Compound	Case	Functional	Remark	Result
cation–anion codoped Pca2₁ ZrO2 (La on 6.25% of cation sites, F on 3.12% of anion sites)	stress-free, one quasi-random Zr30La2O62F2 cell, uniform polarization reversal with the polar and spacer layers swapping roles	HSE06 on r²SCAN+rVV10 geometries	-	calculated electronic band gap (at the transition state) 5.7 eV
zinc blende AlN co-doped with 16.7% Be and 16.7% Zr on the cation sites	stress-free, one quasi-random Al32Be8Zr8N48 cell	LDA	the same calculation in HSE06 missed its lab check	calculated electronic band gap (counting any defect levels) 2.3 eV
wurtzite Zn0.67Mg0.33O with Na on 8.33% of the cation sites and compensating vacancies on 4.17% of the O sites	stress-free, one quasi-random Zn28Mg16Na4O46 cell	HSE06 on r²SCAN+rVV10 geometries	this method missed its lab check	calculated electronic band gap (counting any defect levels) 3.0 eV
zinc blende Al0.67Sc0.33N co-doped with 4.17% Mg and 4.17% Hf on the cation sites	stress-free, one quasi-random Al28Sc16Hf2Mg2N48 cell	HSE06 on r²SCAN+rVV10 geometries	this method missed its lab check	calculated electronic band gap (counting any defect levels) 3.6 eV
(Zn, Ta) co-doped BaZrO3 perovskite (1 Zn and 2 Ta on Zr sites per 8 f.u.)	lowest arrangement found, stress-free, space group P4/mmm	HSE06 on r²SCAN+rVV10 geometries	not checked against measurements; its symmetry isn't settled	calculated electronic band gap 4.0 eV
HfO2 (polar orthorhombic, No. 29) doped with Y and V on 6.25% and 6.25% of the cation sites respectively	stress-free, one quasi-random Hf28Y2V2O64 cell	r²SCAN+rVV10	not checked against measurements	calculated electronic band gap (counting any defect levels) 1.9 eV
polar orthorhombic (Pca21) HfO2 with Ca on 3.12% of the cation sites and Nb on 6.25% of the cation sites	stress-free, one quasi-random Hf29Nb2CaO64 cell, uniform polarization reversal through the tetragonal structure	HSE06 on r²SCAN+rVV10 geometries	-	calculated electronic band gap (at the transition state) 4.8 eV
tetragonal (P42/nmc) Hf0.5Zr0.5O2 with La on 12.5% of the cation sites, Ti on 6.25% of the cation sites and compensating vacancies on 3.12% of the O sites	stress-free, one quasi-random Hf13Zr13La4Ti2O62 cell	HSE06	not checked against measurements; the tetragonal cell is distorted, and is tetragonal only on average	calculated electronic band gap (counting any defect levels) 5.0 eV
layered hexagonal phase of GaN containing magnesium at 8.33% and silicon at 8.33% of the cation sites, constrained to stay flat	clamped to the wurtzite phase's (0001) plane at +2% biaxial strain, one quasi-random Ga40Mg4Si4N48 cell	PBEsol	the same calculation in HSE06 missed its lab check	calculated electronic band gap (counting any defect levels) 1.6 eV
Janus MoSSe homobilayer with atomic sequence Se-Mo-S-S-Mo-Se and stacking sequence AbA BcB from bottom to top	under a vertical pressure of 4 GPa, sites lettered from the bottom, anions in capitals	HSE06 on r²SCAN+rVV10 geometries	not checked against measurements	calculated electronic band gap 1.0 eV
antipolar Pbca phase of HfO2 with La and Ta substituted on 6.25% and 6.25% of the cation sites, respectively	clamped to the polar phase's (001) plane at +2% biaxial strain, in its own lowest orientation, one quasi-random Hf28La2Ta2O64 cell	HSE06 on r²SCAN+rVV10 geometries	not checked against measurements	calculated electronic band gap (counting any defect levels) 5.1 eV
orthorhombic Pca2_1 ZrO2:Sc (6.25% of cation sites) with compensating vacancies on 1.56% and additional uncompensated vacancies on 3.12% of the O sites	stress-free, one quasi-random Zr30Sc2O61 cell	HSE06 on r²SCAN+rVV10 geometries	not checked against measurements	calculated electronic band gap (counting any defect levels) 1.9 eV